the gas-phase ligand-exchange reaction BH(CH₃)₂ + SiH₄ → BH₂CH₃ + SiH₃CH₃ was studied in PW6B95-D3(BJ)//ωB97X-D3(BJ) (remark: not checked against measurements), where its enthalpy barrier at 298 K with respect to the free reactants on the singlet potential energy surface equals 84.3 kJ/mol.
the formation of Ti(CH₃CH(CH₃)O)3(SiH₃) and CH₃CH(CH₃)OH from Ti(CH₃CH(CH₃)O)4 and SiH₄ in the gas phase was studied in ωB97M-V//ωB97X-D3(BJ) (remark: not checked against measurements), where its enthalpy barrier at 298 K with respect to the free reactants on the singlet potential energy surface equals 158.9 kJ/mol.
the gas-phase protolysis Hf(N(CH3)2)4 + (CH3)3CNH2 → Hf((CH3)3CNH)(N(CH3)2)3 + HN(CH3)2 was studied in r²SCAN-D4//ωB97X-D3(BJ) (remark: the same calculation in ωB97M-V missed its lab check on activation energies; the saddle lies below the separated products), where its enthalpy barrier at 298 K with respect to the free reactants on the singlet potential energy surface equals -3.1 kJ/mol.
the gas-phase protolysis Pt(CH3)2(CO)2 + CH3OH → Pt(CH3O)(CH3)(CO)2 + CH4 was studied in PBE0-D3(BJ)//ωB97X-D3(BJ) (remark: the same calculation in ωB97M-V missed its lab check on activation energies), where its enthalpy barrier at 298 K with respect to the free reactants on the singlet potential energy surface equals 153.8 kJ/mol.
the gas-phase protolysis Cu(hfac)(vtms) + HI → Cu(vtms)I + Hhfac (Hhfac: hexafluoroacetylacetone (enol), hfac: hexafluoroacetylacetonate, vtms: vinyltrimethylsilane, SiC5H12) was studied in r²SCAN-D4//ωB97X-D3(BJ) (remark: the same calculation in ωB97M-V missed its lab check on activation energies; the saddle lies below the separated products), where its enthalpy barrier at 298 K with respect to the free reactants on the singlet potential energy surface equals 4.2 kJ/mol.
the gas-phase reaction RuOF₄ + HN(CH₃)₂ → RuO(N(CH₃)₂)F₃ + HF was studied in ωB97M-V//ωB97X-D3(BJ) (remark: this method missed its lab check on activation energies), where its enthalpy barrier at 298 K with respect to the free reactants on the singlet potential energy surface equals -61.7 kJ/mol.
Within PW6B95-D3(BJ)//ωB97X-D3(BJ) (ωB97X-V for some structures), the gas-phase reaction WCl5 + cyclo[OSiH2OSiH2OSiH2OSiH2] → W(OSiH2OSiH2OSiH2OSiH2Cl)Cl4 (second reactant: a molecular model of a siloxane ring of four Si; surface modeled: silica) (remark: not checked against measurements; strong spin-orbit coupling is left out) is found to have an enthalpic barrier at 298 K from infinitely separated reactants along the doublet reaction path of 14.7 kJ/mol.
the gas-phase reaction of RhH(CO)₃ with N₂H₄ giving the oxidative-addition product RhH(NH₂)₂(CO)₃ was studied in CCSD(T)//ωB97X-D3(BJ) (remark: the same calculation in ωB97M-V missed its lab check on activation energies; spin-contaminated; its basis overbinds saddles with such heavy atoms, so the barrier is probably too low), where its enthalpy barrier at 298 K with respect to the free reactants on the singlet potential energy surface equals 187.3 kJ/mol.
Within ωB97M-V//ωB97X-D3(BJ), the gas-phase ligand-exchange reaction SiCl(CH₃)₃ + GeH₄ → SiH(CH₃)₃ + GeH₃Cl (remark: not checked against measurements) is found to have an enthalpy barrier at 298 K with respect to the free reactants on the singlet potential energy surface of 208.8 kJ/mol.
Within PBE0-D3(BJ)//ωB97X-D3(BJ), the gas-phase reaction of IrCl₃ with N₂H₄ giving the oxidative-addition product Ir(NH₂)₂Cl₃ (remark: the same calculation in ωB97M-V missed its lab check on activation energies; strong spin-orbit coupling is left out) is found to have an activation enthalpy at 298 K relative to the separated reactants on the triplet surface of -44.5 kJ/mol.
the protonolysis reaction SiH₂I₂(g) + (CH₃)₂NNH₂(g) → SiH₂INHN(CH₃)₂(g) + HI(g) was studied in PW6B95-D3(BJ)//ωB97X-D3(BJ) (remark: the same calculation in ωB97M-V missed its lab check on activation energies), where its enthalpy barrier at 298 K with respect to the free reactants on the singlet potential energy surface equals 13.6 kJ/mol.
SiH₂I₂ + Si₂Cl₆ → SiHI₂SiCl₃ + SiHCl₃ (silylation, gas phase) was studied in ωB97M-V//ωB97X-D3(BJ) (remark: not checked against measurements), where its enthalpy barrier at 298 K with respect to the free reactants on the singlet potential energy surface equals 267.2 kJ/mol.
Within ωB97M-V//ωB97X-D3(BJ), the protonolysis reaction GeH(OCH₃)₃(g) + CH₃OH(g) → Ge(OCH₃)₄(g) + H₂(g) (remark: this method missed its lab check on activation energies) is found to have an enthalpy barrier at 298 K with respect to the free reactants on the singlet potential energy surface of 131.5 kJ/mol.
Within ωB97M-V//ωB97X-D3(BJ), oxygen atom transfer between Mo(CH₂CHCHCH₂)₂ and N₂O to give MoO(CH₂CHCHCH₂)₂ and N₂ in the gas phase (remark: this method missed its lab check on activation energies; a far lower saddle may exist) is found to have an enthalpy barrier at 298 K with respect to the free reactants on the singlet potential energy surface of -6.8 kJ/mol.
Within CCSD(T)//ωB97X-D3(BJ), the gas-phase protolysis In(CH3)3 + CH3CH(CH3)OH → In(CH3CH(CH3)O)(CH3)2 + CH4 (remark: the same calculation in ωB97M-V missed its lab check on activation energies; its basis overbinds saddles with such heavy atoms, so the barrier is probably too low) is found to have an enthalpy barrier at 298 K with respect to the free reactants on the singlet potential energy surface of 22.3 kJ/mol.
the protonolysis reaction GaF₃(g) + PH₃(g) → Ga(PH₂)F₂(g) + HF(g) was studied in PBE0-D3(BJ)//ωB97X-D3(BJ) (remark: the same calculation in ωB97M-V missed its lab check on activation energies), where its enthalpy barrier at 298 K with respect to the free reactants on the singlet potential energy surface equals 18.7 kJ/mol.